{"formula": "K2NaRhH6", "sg": "#164", "case": "neutral vacancy on the H sublattice, 30-atom host supercell, chemical potentials taken from the elemental phases", "xc": "SevenNet-l3i5 (machine-learned potential)", "formation energy [eV]": 0.96}
{"formula": "Hf6CN5", "sg": "#10", "case": "neutral C antisite on the N site (site 3 of 3), 24-atom host supercell, chemical potentials taken from the elemental phases", "xc": "r²SCAN+rVV10", "remark": "doubtful: it includes the strain energy of another functional's geometry", "formation energy [eV]": 1.38}
{"formula": "SrAg6F8", "sg": "#148", "case": "neutral vacancy on the F sublattice (7-fold site), 30-atom host supercell, chemical potentials taken from the elemental phases", "xc": "vdW-DF-cx", "remark": "doubtful: it includes the strain energy of another functional's geometry", "formation energy [eV]": 2.35}
{"formula": "La2Ni4GeSi3", "sg": "#115", "case": "neutral vacancy on the La sublattice, 30-atom host supercell, chemical potentials taken from the elemental phases", "xc": "LDA", "remark": "doubtful: it includes the strain energy of another functional's geometry", "formation energy [eV]": 5.02}